Calculated properties

compound & case & method & remark & E$_B$(In 3d) − ⟨E$_B$(In 3d, defect-free film)⟩ [eV] \\
\hline
reduced-density amorphous InGaZnO$_4$ (ρ = 5.53 g cm⁻³) & In atom (with a share of the trapped electrons; neighbours O at 2.13, 2.19, 2.20 and 2.31 Å; nearest metal Zn at 2.52 Å; 3.7 Å from the defect) at an O vacancy holding one H (charge -1; as H on metal; the missing O was bonded to 1 In, 2 Ga and 1 Zn; nearest metals Ga at 1.8 Å, In at 2.5 Å, Ga at 2.5 Å, Zn at 2.7 Å and Zn at 2.9 Å) & HSE06 ΔSCF on r2SCAN geometries & not checked against measurements; a learned potential made the glass; it may ionize in a larger cell; metals trap two of the electrons, and in HSE06 such forms are almost never as stable as charge +1; includes a lasting rearrangement of the glass; without the cell's charged background, about 0.2 eV higher per unit of positive charge & -1.35 \\